Computed values

With r²SCAN with half a core hole, we obtain for an O atom (of a hydroxyl; neighbours Ga at 1.95 Å (which has 5 O), Zn at 1.97 Å (4 O); H at 0.990 Å; 0.99 Å from the defect) at interstitial H (charge +1; as a hydroxyl; nearest metals Zn at 2.2 Å, Zn at 2.6 Å, Ga at 2.7 Å, Ga at 2.8 Å and In at 2.9 Å) in non-crystalline In–Ga–Zn oxide with [In]:[Ga]:[Zn] = 1:2:1 (1 eV broadening, energy scale calibrated to ZnO's measured peak) (remark: such values missed their lab check; a learned potential made the glass) an O K-edge absorption onset at a cross section of 0.25 Mb of 534.06 eV, a normalized first moment of the O K-edge XAS spectrum over 528–548 eV of 540.42 eV, an O K-edge XANES peak energy (peak 1 of 3) of 536.4 eV, a position of the 2nd of 3 oxygen K-edge absorption peaks of 539.9 eV and an energy of the 3rd of 3 peaks in the O K-edge XAS spectrum of 541.5 eV.

Calculations on an O atom (neighbours In at 2.12 Å (which has 6 O), In at 2.15 Å (4 O), In at 2.22 Å (6 O), In at 2.33 Å (5 O); 2.38 Å from the defect) at an O vacancy (charge 0; the missing O was bonded to 4 In; nearest metals In at 1.6 Å, In at 1.9 Å, In at 2.0 Å, In at 2.7 Å and In at 3.6 Å) in non-crystalline In–Ga–Zn oxide with [In]:[Ga]:[Zn] = 4:1:1 (1 eV broadening, energy scale calibrated to ZnO's measured peak) with LAK with a full core hole on r²SCAN geometries (remark: such values missed their lab check; a learned potential made the glass) yield an O K-edge absorption onset at a cross section of 0.25 Mb of 530.91 eV, a normalized first moment of the O K-edge XAS spectrum over 528–548 eV of 538.18 eV, an O K-edge XANES peak energy (peak 1 of 4) of 533.2 eV, a position of the 2nd of 4 oxygen K-edge absorption peaks of 535.0 eV, an energy of the 3rd of 4 peaks in the O K-edge XAS spectrum of 539.1 eV and an O K-edge XANES peak energy (peak 4 of 4) of 544.2 eV.

Calculations on an O atom (neighbours Ga at 1.89 Å (which has 4 O), Ga at 1.90 Å (4 O), Ga at 2.02 Å (4 O); 1.98 Å from the defect) at an O vacancy (charge 0; the missing O was bonded to 3 Ga; nearest metals Ga at 1.5 Å, Ga at 1.7 Å, Ga at 1.9 Å, Ga at 3.6 Å and Ga at 3.6 Å) in a-InGaO (In:Ga = 1:5) (1 eV broadening, energy scale calibrated to ZnO's measured peak) with r²SCAN with a full core hole (remark: such values missed their lab check; a learned potential made the glass) yield an O K-edge absorption onset at a cross section of 0.25 Mb of 531.72 eV, a normalized first moment of the O K-edge XAS spectrum over 528–548 eV of 538.86 eV, an O K-edge XANES peak energy (peak 1 of 4) of 533.4 eV, a position of the 2nd of 4 oxygen K-edge absorption peaks of 538.0 eV, an energy of the 3rd of 4 peaks in the O K-edge XAS spectrum of 540.3 eV and an O K-edge XANES peak energy (peak 4 of 4) of 541.8 eV.

With LAK with a full core hole on r²SCAN geometries, we obtain for an O atom (neighbours Ga at 1.86 Å (which has 4 O), Ga at 1.91 Å (4 O), Zn at 2.05 Å (4 O), Zn at 2.05 Å (4 O); 3.43 Å from the defect) at an O vacancy (charge +2; the missing O was bonded to 1 Ga and 2 Zn; nearest metals Zn at 2.5 Å, Zn at 2.5 Å, Ga at 2.9 Å, Ga at 3.1 Å and Ga at 3.4 Å) in a-GaZnO (Ga:Zn = 1:2) (1 eV broadening, energy scale calibrated to ZnO's measured peak) (remark: such values missed their lab check; a learned potential made the glass; includes a lasting rearrangement of the glass) an O K-edge absorption onset at a cross section of 0.25 Mb of 532.83 eV, a normalized first moment of the O K-edge XAS spectrum over 528–548 eV of 539.02 eV, an O K-edge XANES peak energy (peak 1 of 2) of 534.7 eV and a position of the 2nd of 2 oxygen K-edge absorption peaks of 537.8 eV.

With LAK with a full core hole on r²SCAN geometries, we obtain for an O atom (neighbours Ga at 1.86 Å (which has 5 O), Ga at 1.86 Å (3 O); 3.15 Å from the defect) at an O vacancy (charge 0; the missing O was bonded to 3 Ga; nearest metals Ga at 1.5 Å, Ga at 1.7 Å, Ga at 2.5 Å, Ga at 3.3 Å and Ga at 3.5 Å) in non-crystalline In–Ga–Zn oxide with [In]:[Ga]:[Zn] = 1:4:1 (1 eV broadening, energy scale calibrated to ZnO's measured peak) (remark: such values missed their lab check; a learned potential made the glass) an O K-edge absorption onset at a cross section of 0.25 Mb of 531.60 eV, a normalized first moment of the O K-edge XAS spectrum over 528–548 eV of 538.42 eV, an O K-edge XANES peak energy (peak 1 of 5) of 534.3 eV, a position of the 2nd of 5 oxygen K-edge absorption peaks of 536.7 eV, an energy of the 3rd of 5 peaks in the O K-edge XAS spectrum of 539.5 eV and an O K-edge XANES peak energy (peak 4 of 5) of 542.7 eV.

Calculations on an O atom (neighbours Ga at 1.78 Å (which has 4 O), Ga at 1.79 Å (4 O)) in a-GaZnO (Ga:Zn = 2:1) (defect-free, quenched sample 4, 1 eV broadening, energy scale calibrated to ZnO's measured peak) with r²SCAN with half a core hole (remark: such values missed their lab check; a learned potential made the glass) yield an O K-edge absorption onset at a cross section of 0.25 Mb of 531.88 eV, a normalized first moment of the O K-edge XAS spectrum over 528–548 eV of 538.94 eV, an O K-edge XANES peak energy (peak 1 of 4) of 534.4 eV, a position of the 2nd of 4 oxygen K-edge absorption peaks of 537.5 eV, an energy of the 3rd of 4 peaks in the O K-edge XAS spectrum of 540.8 eV and an O K-edge XANES peak energy (peak 4 of 4) of 545.2 eV.

With LAK with a full core hole on r²SCAN geometries, we obtain for an O atom (neighbours Ga at 1.85 Å (which has 4 O), Zn at 1.92 Å (4 O), Zn at 2.02 Å (4 O)) in a-GaZnO (Ga:Zn = 1:1) (defect-free, quenched sample 5, 1 eV broadening, energy scale calibrated to ZnO's measured peak) (remark: such values missed their lab check; a learned potential made the glass) an O K-edge absorption onset at a cross section of 0.25 Mb of 532.21 eV, a normalized first moment of the O K-edge XAS spectrum over 528–548 eV of 538.61 eV, an O K-edge XANES peak energy (peak 1 of 4) of 534.6 eV, a position of the 2nd of 4 oxygen K-edge absorption peaks of 537.7 eV, an energy of the 3rd of 4 peaks in the O K-edge XAS spectrum of 543.2 eV and an O K-edge XANES peak energy (peak 4 of 4) of 545.3 eV.

With r²SCAN with half a core hole, we obtain for an O atom (neighbours Ga at 1.82 Å (which has 4 O), Ga at 1.87 Å (4 O), Ga at 2.11 Å (6 O)) in amorphous Ga2O3 (defect-free, quenched sample 5, 1 eV broadening, energy scale calibrated to ZnO's measured peak) (remark: such values missed their lab check; a learned potential made the glass) an O K-edge absorption onset at a cross section of 0.25 Mb of 532.47 eV, a normalized first moment of the O K-edge XAS spectrum over 528–548 eV of 539.12 eV, an O K-edge XANES peak energy (peak 1 of 4) of 534.8 eV, a position of the 2nd of 4 oxygen K-edge absorption peaks of 538.9 eV, an energy of the 3rd of 4 peaks in the O K-edge XAS spectrum of 541.3 eV and an O K-edge XANES peak energy (peak 4 of 4) of 546.3 eV.